Formula; Symmetry; System; Functional; Remark; Result
hydroxylated hexagonal (wurtzite) ZnO(10-10) with terminal OH at 3.0, bridging OH at 3.0 and H2O at 3.0 per nm²; -; "F atom (in F5W; bonded to W) of the adsorbed product of the step O-H* + WF6 → O-WF5* + HF, adsorption density 0.75 nm⁻²"; r2SCAN+rVV10; the product may have lower forms; "F–W bond length 1.88 Å; height along the surface normal, measured from the adsorbate-free slab's topmost heavy atom 3.3 Å"
1st TS of Si-O scission in SiO2 wet etching (etchant H3PO4, water solvent, cluster model Si(OH)3-OSi(OSiH3)3); -; "3 further explicit waters, etchant at 1 mol/L, associative path; at this point: Si-O forms"; ωB97M-V/SMD//B3LYP-D4; -; "Si-O Wiberg bond order (bond to the leaving group) 0.64; intrinsic atomic orbital (IAO) charge on the Si center 1.89 e; intrinsic atomic orbital (IAO) charge of the departing oxygen -1.00 e; Wiberg bond order (WBO) of the forming silicon–oxygen bond 0.29"
C-type Y2O3; -; scandium atom occupying an yttrium lattice site (Sc_Y), ground-state structure at each charge state q; r2SCAN; "the supercell may bias an open shell's anisotropy; not checked against measurements"; "lower bound over defect orientations of the formation energy change per unit tensile biaxial strain in the (001) plane, charge -1, Fermi level at VBM 41 meV/%; upper bound over defect orientations of the formation energy change per unit tensile biaxial strain in the (001) plane, charge -1, Fermi level at VBM 44 meV/%; rate of change of the formation energy with uniaxial-stress tensile strain along [110], q = -1, Fermi energy at the valence band edge, lowest value over orientations -2 meV/%; strain coefficient of the formation energy (tension positive) for uniaxial loading along [110] with free lateral relaxation, most positive over orientations, charge -1, Fermi level at E_V 35 meV/%"
α-Al2O3; R-3c; interstitial Ir, in its lowest form at each charge; HSE06; "the same atoms are lower as another defect; the supercell may bias an open shell's anisotropy; not checked against measurements"; "(+3/+2) charge transition level above the VBM at -1.5% hydrostatic volume change 4.220 eV; (+3/+2) charge transition level above the VBM at +1.5% hydrostatic volume change 4.260 eV; ε(+3/+2) − E_VBM at -2% biaxial (001) strain 4.423 eV; ε(+3/+2) − E_VBM at +2% biaxial (001) strain 3.868 eV; CTL (+3/+2) from the valence band edge at -1% strain, [100] uniaxial loading, most favourable orientation 4.250 eV; CTL (+3/+2) from the valence band edge at +1% strain, [100] uniaxial loading, most favourable orientation 4.146 eV"